Calculated properties

| Crystal | System | Method | Remark | log₁₀ of the uptake selectivity ratio, TiN(100) over Si3N4, at 150 °C | log₁₀ of the uptake selectivity ratio, TiN(100) over Si3N4, at 250 °C | log₁₀ of the uptake selectivity ratio, TiN(100) over Si3N4, at 350 °C |
|---|---|---|---|---|---|---|
| uncovered TiN(100) vs. amorphous Si3N4 functionalized with NH2 at 4.3/nm² and NH at 4.3/nm² | initial uptake of bis(ethylcyclopentadienyl)ruthenium after the inhibitor butanal (100 Pa; a full layer wherever it stays), p_precursor = 10 Pa | transition-state theory on r2SCAN+rVV10 (no better than guessing on published processes) | this method missed its lab check on sticking probabilities; first steps on ideal surfaces, not a film's selectivity; one patch of a glass that a learned potential made; the slab has a lower form; this approach missed its lab check on selectivity; uptake on Si3N4 is rough; uptake on TiN(100) is rough | -8.3 | -6.6 | -5.5 |